r²SCAN run on CuIn3 in Cmcm, no. 63 finished: mass density = 7.59 g/cc, atomization energy per atom = 2.78 eV atom⁻¹, total DOS at the Fermi energy = 0.35 per eV per atom
GGA-PBEsol run on YbAuSb in P63mc finished: E_f = -0.81 eV atom⁻¹